PET-OMat-S (machine-learned potential) run on TiAgGa2 intermetallic in #225 finished: longitudinal sound velocity v_l (polycrystalline) = 3.871 km s⁻¹, speed of sound (shear waves, polycrystal) = 1.496 km s⁻¹, Debye temperature Θ_D from the average sound velocity = 197.3 K
MACE-MPA-0 (machine-learned potential) run on Ba3NP in #221 finished: longitudinal sound velocity v_l (polycrystalline) = 3.639 km s⁻¹, speed of sound (shear waves, polycrystal) = 2.049 km s⁻¹, Debye temperature Θ_D from the average sound velocity = 215.5 K
PET-OMat-S (machine-learned potential) run on WRu3 intermetallic in #221 finished: longitudinal sound velocity v_l (polycrystalline) = 5.950 km s⁻¹, speed of sound (shear waves, polycrystal) = 3.321 km s⁻¹, Debye temperature Θ_D from the average sound velocity = 452.8 K
PET-OMat-S (machine-learned potential) run on MnOsPtGa intermetallic in #216 (remark: not the ground state) finished: longitudinal sound velocity v_l (polycrystalline) = 4.492 km s⁻¹, speed of sound (shear waves, polycrystal) = 2.203 km s⁻¹, Debye temperature Θ_D from the average sound velocity = 303.1 K
DFT-PBEsol run on beta-mercury(II) sulfide finished: longitudinal sound velocity v_l (polycrystalline) = 3.266 km s⁻¹, speed of sound (shear waves, polycrystal) = 1.424 km s⁻¹, Debye temperature Θ_D from the average sound velocity = 162.4 K [experiment: HgS (cinnabar, P3121): longitudinal speed of sound = 2.4 km/s, transverse speed of sound = 1.27 km/s; HgS (phase not stated): Debye temperature = 152 K (calorimetric, extrapolated to 0 K)]
PET-MAD-S 1.6 (machine-learned potential) run on B1 indium(II) selenide finished: longitudinal sound velocity v_l (polycrystalline) = 3.570 km s⁻¹, speed of sound (shear waves, polycrystal) = 1.857 km s⁻¹, Debye temperature Θ_D from the average sound velocity = 210.8 K [experiment: InSe (hexagonal): Debye temperature = 190 K]
GFN1-xTB (tight binding) run on zinc-blende SiGe in F-43m finished: longitudinal sound velocity v_l (polycrystalline) = 5.967 km s⁻¹, speed of sound (shear waves, polycrystal) = 3.295 km s⁻¹, Debye temperature Θ_D from the average sound velocity = 383.6 K
MACE-MPA-0 (machine-learned potential) run on Ba2OsAlS6 in Fm-3m finished: longitudinal sound velocity v_l (polycrystalline) = 4.336 km s⁻¹, speed of sound (shear waves, polycrystal) = 1.884 km s⁻¹, Debye temperature Θ_D from the average sound velocity = 226.2 K
GFN1-xTB (tight binding) run on In2PAs in #46 finished: longitudinal sound velocity v_l (polycrystalline) = 4.082 km s⁻¹, speed of sound (shear waves, polycrystal) = 1.925 km s⁻¹, Debye temperature Θ_D from the average sound velocity = 214.3 K
SevenNet-0 (machine-learned potential) run on SnMg4SiO8 in #216 finished: longitudinal sound velocity v_l (polycrystalline) = 7.615 km s⁻¹, speed of sound (shear waves, polycrystal) = 4.163 km s⁻¹, Debye temperature Θ_D from the average sound velocity = 626.9 K
PET-OMAD-S (machine-learned potential) run on MoO3 in Pm-3m finished: longitudinal sound velocity v_l (polycrystalline) = 9.185 km s⁻¹, speed of sound (shear waves, polycrystal) = 5.123 km s⁻¹, Debye temperature Θ_D from the average sound velocity = 711.1 K [experiment: MoO3 (Pnma): Debye temperature = 340 K (calorimetric, specific heat)]
DFT-r2SCAN run on indium gallium aluminum arsenide InGaAlAs3 in #8 finished: longitudinal sound velocity v_l (polycrystalline) = 4.952 km s⁻¹, speed of sound (shear waves, polycrystal) = 2.830 km s⁻¹, Debye temperature Θ_D from the average sound velocity = 322.2 K
PET-OMat-S (machine-learned potential) run on rocksalt hafnium monoboride in #225 finished: longitudinal sound velocity v_l (polycrystalline) = 4.828 km s⁻¹, speed of sound (shear waves, polycrystal) = 2.830 km s⁻¹, Debye temperature Θ_D from the average sound velocity = 387.1 K
PET-OMat-S (machine-learned potential) run on niobium nickel silicide NbNiSi in #216 finished: longitudinal sound velocity v_l (polycrystalline) = 6.282 km s⁻¹, speed of sound (shear waves, polycrystal) = 2.971 km s⁻¹, Debye temperature Θ_D from the average sound velocity = 401.6 K
SevenNet-0 (machine-learned potential) run on bcc elemental antimony finished: longitudinal sound velocity v_l (polycrystalline) = 2.828 km s⁻¹, speed of sound (shear waves, polycrystal) = 0.999 km s⁻¹, Debye temperature Θ_D from the average sound velocity = 112.6 K [experiment: Sb (R-3m): longitudinal speed of sound = 3.14 km/s (298 K), Debye temperature = 211 K (low-temperature value); Sb (α-As type, R-3m): transverse speed of sound = 1800 m/s]
GFN1-xTB (tight binding) run on magnesium zinc gallium oxide MgZnGa4O8 in #216 finished: longitudinal sound velocity v_l (polycrystalline) = 5.314 km s⁻¹, speed of sound (shear waves, polycrystal) = 2.689 km s⁻¹, Debye temperature Θ_D from the average sound velocity = 399.7 K
CHGNet 0.3.0 (machine-learned potential) run on rock-salt MgSe in Fm-3m finished: longitudinal sound velocity v_l (polycrystalline) = 4.293 km s⁻¹, speed of sound (shear waves, polycrystal) = 1.638 km s⁻¹, Debye temperature Θ_D from the average sound velocity = 201.2 K
SevenNet-0+D3(BJ) (machine-learned potential) run on barium strontium zirconium oxide BaSrZr2O6 in #225 finished: longitudinal sound velocity v_l (polycrystalline) = 7.072 km s⁻¹, speed of sound (shear waves, polycrystal) = 4.010 km s⁻¹, Debye temperature Θ_D from the average sound velocity = 539.8 K
DFT-PBEsol run on scandium indium nitride ScInN2 in #227 finished: longitudinal sound velocity v_l (polycrystalline) = 7.219 km s⁻¹, speed of sound (shear waves, polycrystal) = 4.088 km s⁻¹, Debye temperature Θ_D from the average sound velocity = 593.5 K
MACE-MPA-0 (machine-learned potential) run on rocksalt zinc monoxide finished: longitudinal sound velocity v_l (polycrystalline) = 6.402 km s⁻¹, speed of sound (shear waves, polycrystal) = 3.178 km s⁻¹, Debye temperature Θ_D from the average sound velocity = 490.0 K [experiment: ZnO (ZnO structure, P63mc): transverse speed of sound = 2.8 km/s (polycrystal); ZnO (hexagonal, point group 6mm, P63mc): longitudinal speed of sound = 6400 m/s (single crystal, extensional mode); ZnO (wurtzite, P63mc): Debye temperature = 416 K (calorimetric, low-temperature limit)]
PET-OMat-S (machine-learned potential) run on Fe2TiO4 in Fd-3m finished: longitudinal sound velocity v_l (polycrystalline) = 6.614 km s⁻¹, speed of sound (shear waves, polycrystal) = 2.811 km s⁻¹, Debye temperature Θ_D from the average sound velocity = 419.4 K [experiment: longitudinal speed of sound = 5.68 km/s (spinel, polycrystal), transverse speed of sound = 2.33 km/s (spinel, polycrystal)]
MACE-MPA-0 (machine-learned potential) run on cubic CsSnBr3 in Pm-3m finished: longitudinal sound velocity v_l (polycrystalline) = 2.794 km s⁻¹, speed of sound (shear waves, polycrystal) = 1.526 km s⁻¹, Debye temperature Θ_D from the average sound velocity = 147.3 K
WC run on inverse perovskite PbBa3O (remark: doubtful) finished: longitudinal sound velocity v_l (polycrystalline) = 3.397 km s⁻¹, speed of sound (shear waves, polycrystal) = 2.008 km s⁻¹, Debye temperature Θ_D from the average sound velocity = 208.3 K
PET-MAD-S 1.6 (machine-learned potential) run on cubic barium metatitanate finished: longitudinal sound velocity v_l (polycrystalline) = 7.270 km s⁻¹, speed of sound (shear waves, polycrystal) = 4.334 km s⁻¹, Debye temperature Θ_D from the average sound velocity = 611.5 K [experiment: BaTiO3 (P4mm): longitudinal speed of sound = 5.3 km/s (piezoelectric transducer material), transverse speed of sound = 3.16 km/s (ceramic, poled, 90° cut to poling axis)]
WC run on B1 indium mononitride finished: longitudinal sound velocity v_l (polycrystalline) = 6.026 km s⁻¹, speed of sound (shear waves, polycrystal) = 3.498 km s⁻¹, Debye temperature Θ_D from the average sound velocity = 493.5 K [experiment: InN (P63mc): Debye temperature = 660 K (298 K)]
MACE-MPA-0 (machine-learned potential) run on B2 YRh in Pm-3m finished: longitudinal sound velocity v_l (polycrystalline) = 4.525 km s⁻¹, speed of sound (shear waves, polycrystal) = 2.239 km s⁻¹, Debye temperature Θ_D from the average sound velocity = 274.1 K
MACE-MPA-0 (machine-learned potential) run on W3Tc intermetallic in #223 finished: longitudinal sound velocity v_l (polycrystalline) = 5.355 km s⁻¹, speed of sound (shear waves, polycrystal) = 2.518 km s⁻¹, Debye temperature Θ_D from the average sound velocity = 339.1 K
MACE-MPA-0 (machine-learned potential) run on rock-salt TiC in Fm-3m finished: longitudinal sound velocity v_l (polycrystalline) = 10.57 km s⁻¹, speed of sound (shear waves, polycrystal) = 6.458 km s⁻¹, Debye temperature Θ_D from the average sound velocity = 980.2 K [experiment: longitudinal speed of sound = 10.09 km/s (ceramic, 96% dense, pulse-echo ultrasonic), transverse speed of sound = 6.1 km/s (ceramic, 96% dense, pulse-echo ultrasonic), Debye temperature = 940 K (from elastic constants, per gram-atom of alloy)]
PET-OMat-S (machine-learned potential) run on TiMoCo2 intermetallic in #225 finished: longitudinal sound velocity v_l (polycrystalline) = 5.291 km s⁻¹, speed of sound (shear waves, polycrystal) = 2.197 km s⁻¹, Debye temperature Θ_D from the average sound velocity = 311.0 K
MACE-MPA-0 (machine-learned potential) run on barium hafnium ruthenium oxide Ba2HfRuO6 in #225 finished: longitudinal sound velocity v_l (polycrystalline) = 6.045 km s⁻¹, speed of sound (shear waves, polycrystal) = 3.329 km s⁻¹, Debye temperature Θ_D from the average sound velocity = 457.3 K
MACE-MPA-0 (machine-learned potential) run on Cr3AlN in Pm-3m, on the lattice of Cr3GaN finished: longitudinal sound velocity v_l (polycrystalline) = 7.590 km s⁻¹, speed of sound (shear waves, polycrystal) = 3.607 km s⁻¹, Debye temperature Θ_D from the average sound velocity = 540.3 K
GFN1-xTB (tight binding) run on Ti4GeC3 in #215 finished: longitudinal sound velocity v_l (polycrystalline) = 5.744 km s⁻¹, speed of sound (shear waves, polycrystal) = 2.315 km s⁻¹, Debye temperature Θ_D from the average sound velocity = 316.5 K